DFT results

SiH3(NMe2) adsorbed on hydroxylated monoclinic HfO2(-111), with 2.3 terminal OH, 2.3 bridging OH and 2.3 H2O per nm², not dissociated, surface concentration 0.76E14 cm-2
functional: r2SCAN+rVV10
deformation energy of the surface: 2.40 eV
deformation energy of the adsorbate: 2.79 eV
interaction energy of the deformed adsorbate and surface: -6.20 eV
nonlocal dispersion term of the adsorption energy: -0.56 eV

amorphous In-Ga-Zn oxide (In:Ga:Zn = 4:1:1), O atom (bonded to 1 Ga and 3 Zn at 1.83 to 2.19 Å), defect-free, quenched sample 1
functional: LAK on r2SCAN geometries
remark: such values missed their lab check; a learned potential made the glass
quadrupole coupling C_Q of ¹⁷O: -1.28 MHz

decomposition SiClF2* → SiClF* + F* over MnP-structured RhSi (011), Si termination, axes b < a < c
functional: r2SCAN+rVV10//rev-vdW-DF2
remark: the same calculation in rev-vdW-DF2 missed its lab check
activation barrier from the adsorbed reactant: 0.29 eV

reaction Ni(iPr-amd)2* → Ni(CH3CH(CH3)NC(CH3)NC(CH3)CH3)(iPr-amd)* + H* on Ni-terminated δ-Ni2Si(100) (axes b < a < c), iPr-amd: N,N'-diisopropylacetamidinate
functional: harmonic transition-state theory on rev-vdW-DF2
remark: this method missed its lab check on barriers; the barrier may be too low, as DFT didn't follow the whole path
log10 of the forward rate constant in s⁻¹ (200 °C): 4.4
log10 of the forward rate constant in s⁻¹ (300 °C): 5.8
log10 of the forward rate constant in s⁻¹ (400 °C): 6.9
log10 of the backward rate constant in s⁻¹ (300 °C, per site at unit coverages): -1.7
log10 of the reaction probability per collision from the gas (300 °C): 0.0

Li-V co-doped wurtzite AlN with 4.17% Li and 4.17% V on the cation sites, 0 GPa, Al44Li2V2N48 quasirandom supercell, single configuration
functional: r2SCAN
longitudinal sound speed along c at open circuit: 10.60 km/s

surface reaction Ti(CH3CH(CH2)CH3)I3(ads) → Ti(CH3C(CH2)CH3)I3(ads) + H(ads) on Al-terminated Al3Ti(110)
functional: harmonic transition-state theory on optB88-vdW//rev-vdW-DF2
remark: the same calculation in rev-vdW-DF2 missed its lab check on barriers; further bonds break past the saddle
log10 of the forward rate constant in s⁻¹ (200 °C): 2.4
log10 of the forward rate constant in s⁻¹ (300 °C): 4.4
log10 of the forward rate constant in s⁻¹ (400 °C): 5.7
log10 of the backward rate constant in s⁻¹ (300 °C, per site at unit coverages): 7.5

cubic niobium carbide in Fm-3m, Co diffusion by exchange with a vacancy, Nb-site substitutional–vacancy pair, vacancy also on the Nb site
functional: RPBE on r2SCAN geometries
magnetic moment of Co (at the transition state): 0.75 μB

C in Fd-3m, La on C's site, charge -1, no free-carrier scattering, 1e20 defects/cm³
functional: PBEsol (partly with r2SCAN force constants) + T-matrix and Boltzmann transport
remark: the same calculation in r2SCAN missed its lab check on dopants that give free carriers; from a small supercell, whose images affect the defect strongly
mean phonon-defect scattering rate from the force-constant change alone (4 THz): 2.7 ns⁻¹
mean phonon-defect scattering rate from the force-constant change alone (6 THz): 20 ns⁻¹
mean phonon-defect scattering rate from the force-constant change alone (8 THz): 140 ns⁻¹
mean phonon-defect scattering rate from the force-constant change alone (12 THz): 280 ns⁻¹
mean phonon-defect scattering rate from the force-constant change alone (16 THz): 170 ns⁻¹
mean phonon-defect scattering rate from the force-constant change alone (24 THz): 150 ns⁻¹

2D monolayer MoS2 with substituted S sites at an areal density of 5.7 nm⁻² (2 O per site), reaction S(surface) + 2 H2O(g) → 2 O(surface) + H2S(g) + H2(g), 1.40 nm² supercell
functional: HSE06//r2SCAN+rVV10
remark: not checked against measurements; a rebuilt layer, which a real surface needn't reach
mean reaction energy (from zero up to this coverage): 3.08 eV
mean reaction energy (from 2.9 per nm² up to this coverage): 2.49 eV

pristine bixbyite In2O3(111) surface, top In atom (originally bonded to 5 O) carrying 2 OiPr (the surface has 2 H on its O atoms), 1.78 nm² supercell
functional: r2SCAN+rVV10
remark: a state may be metastable
Bader charge of the In atom: 1.90 e
total Bader charge of the ligands: -1.29 e
outward displacement of the In atom: -0.07 Å
length of the In atom's shortest bond to the surface: 2.08 Å
number of the In atom's remaining bonds to the surface: 3

Si-centred dangling bond with mixed Si₂Ge back-bonding near SiO2 on Si-strained Si0.75Ge0.25(110), 0.9 Å from interface 2 on the Si0.75Ge0.25 side
functional: HSE06
remark: one site in one model
net spin moment (charge state -1): 0.00 μB
length of the Si atom's shortest bond, to Si (charge state -1): 2.33 Å
intrinsic atomic orbital (IAO) charge of the Si atom (charge state -1): -0.35 e

amorphous HfO2 on amorphous InGaZn4O7, Zn atom (bonded to 5 O at 1.96 to 2.26 Å; 2.2 Å into the amorphous InGaZn4O7 from the interface) in a stack
functional: r2SCAN ΔSCF on HSE06 geometries
remark: atoms' shifts narrowly missed their lab check; one small model of the interface
core-level Zn 2p binding-energy shift (relative to the mean line inside the amorphous InGaZn4O7): -0.18 eV

unsupported (011) nanosheet comprising 8 cationic layers of m-ZrO2 (P21/c), NH groups replacing surface oxygen one for one, 3 per 38 Å² on each face
functional: r2SCAN+rVV10
remark: not checked against measurements
spacing between cation layers 1 and 2 (counted from the surface, mean of both faces): 1.376 Å
spacing between cation layers 2 and 3 (counted from the surface, mean of both faces): 2.178 Å
spacing between cation layers 3 and 4 (counted from the surface, mean of both faces): 1.545 Å
spacing between cation layers 4 and 5 (counted from the surface, mean of both faces): 2.153 Å

the reaction CH2C* → CH2* + C* on Co(0001)
functional: rev-vdW-DF2
C-C distance in the transition state (breaking bond): 1.98 Å
magnitude of the transition state's imaginary frequency (rigid slab): 451 cm-1
net Bader charge on the adsorbate in the transition state: -0.87 e
zero-point correction to the forward barrier: -0.10 eV

H-covered Si(110), reaction SnCl4(g) + H* → SnCl3* + HCl(g) (exchange with a surface group; the two bonds swap partners) at a surface Si atom, 1.25 nm² cell
functional: rev-vdW-DF2//r2SCAN+rVV10
remark: not checked against measurements
adsorption energy before reaction (negative if bound): -0.33 eV
reaction energy (from the separated reactants to the separated products): -0.14 eV
reaction energy (from the separated reactants to the adsorbed products, before desorption): -0.40 eV
desorption energy of the gaseous product: 0.26 eV

tetragonal tungsten disilicide in I4/mmm, Mg diffusion by exchange with a vacancy, Si sublattice, paired with V_Si, rich limits at the elemental references or the onset of spontaneous vacancy formation, other compounds not considered
functional: optB86b-vdW on r2SCAN geometries
remark: the same calculation in r2SCAN missed its lab check; may not be converged with the cell's size; diffusion in real samples may be far faster
activation energy of diffusion with equilibrium vacancies (W-rich): 2.30 eV
activation energy of diffusion with equilibrium vacancies (Si-rich): 2.76 eV

zinc-blende InP in F-43m, Er on In's site, neutral, 1e20 defects/cm³
functional: r2SCAN + T-matrix and Boltzmann transport
remark: this method missed its lab check
mean phonon-defect scattering rate from the mass change alone (0.5 THz): 0.012 ns⁻¹
mean phonon-defect scattering rate from the mass change alone (1 THz): 0.32 ns⁻¹
mean phonon-defect scattering rate from the mass change alone (1.5 THz): 6.6 ns⁻¹
mean phonon-defect scattering rate from the mass change alone (2 THz): 16 ns⁻¹
mean phonon-defect scattering rate from the mass change alone (3 THz): 8.6 ns⁻¹

C54 titanium disilicide in Fddd, migration of the B interstitial, path: the lowest for long-range travel along one line
functional: RPBE
remark: not checked against measurements
lowest principal value of the saddle's elastic dipole less the ground state's orientation average (positive if it expands the crystal): -0.7 eV
middle principal value of the saddle's elastic dipole less the ground state's orientation average (positive if it expands the crystal): 4.2 eV
highest principal value of the saddle's elastic dipole less the ground state's orientation average (positive if it expands the crystal): 7.7 eV

Al-terminated θ-CuAl2(110) / 11 atomic planes of Ta-terminated rock-salt TaN(111) / Al-terminated θ-CuAl2(110) junction, layers given from bottom to top, coincidence supercell of 3:7:3 surface cells, strain ≤ 2.1%, close-packed directions rotated by 17° then 17° from one crystal to the next
functional: r2SCAN
remark: an idealized interface; a lower structure may exist
interlayer spacing (between the lower CuAl2 and the TaN): 2.26 Å
shortest Al-N distance (between the lower CuAl2 and the TaN): 3.53 Å
shortest Al-Ta distance (between the lower CuAl2 and the TaN): 2.76 Å
shortest Cu-N distance (between the lower CuAl2 and the TaN): 3.30 Å
shortest Cu-Ta distance (between the lower CuAl2 and the TaN): 2.54 Å

Ga-La co-doped wurtzite AlN with 12.5% Ga and 12.5% La on the cation sites, 0 GPa, Al36Ga6La6N48 quasirandom supercell, single configuration
functional: r2SCAN+rVV10
mean Born effective charge of Al (perpendicular to c): 2.60 e
mean Born effective charge of Al (along c): 2.74 e
mean Born effective charge of La (perpendicular to c): 3.85 e
mean Born effective charge of La (along c): 3.84 e
mean Born effective charge of Ga (perpendicular to c): 2.63 e
mean Born effective charge of Ga (along c): 2.85 e

process e⁻ + GaCl(PH3) → GaCl⁻ + PH3 (DEA, gas phase)
functional: r2SCAN-D4//ωB97X-D3(BJ)
remark: not checked against measurements
thermochemical threshold energy at 0 K: -0.16 eV

cubic cadmium telluride in F-43m, N solute atom at an Te lattice site, coherent TB on (111),, ortho-twin, in the -1 charge state
functional: PBEsol on r2SCAN geometries
remark: not checked against measurements
segregation energy (on the site nearest the fault plane, negative if bound, from the side of the polar fault on which the guest's energy is lower): 0.017 eV
segregation energy (on the lowest site near the fault, negative if bound, from the side of the polar fault on which the guest's energy is lower): 0.008 eV

Ga-substituted Pbca ZrO2 (antipolar orthorhombic), Ga/(all cations) = 6.25%, compensating O vacancy site fraction = 1.56%, 0 GPa, Zr30Ga2O63 quasirandom supercell, single configuration
functional: HSE06 on r2SCAN+rVV10 geometries
remark: not checked against measurements
energy relative to the polar Pca21 phase: 11.8 meV per formula unit

electron-impact dissociative attachment of CClBrI gas forming CClBr and I⁻
functional: CCSD(T)//ωB97X-D3(BJ)
remark: not checked against measurements
thermochemical threshold energy at 0 K: -1.36 eV